formula, symmetry, case, functional, distance between the Zr-Al neighbours that the load stretches most (at 12.5% tensile strain) [Å], distance between the Zr-Al neighbours that the load stretches most (at 15% tensile strain) [Å], distance between the Zr-Al neighbours that the load stretches most (at 17.5% tensile strain) [Å], distance between the Zr-Al neighbours that the load stretches most (at 20% tensile strain) [Å]
ZrAl3 (zirconium trialuminide), No. 139, "D023 structure, in tension along [110], other stresses relaxed", r2SCAN meta-GGA, 3.186, 3.257, 3.328, 3.399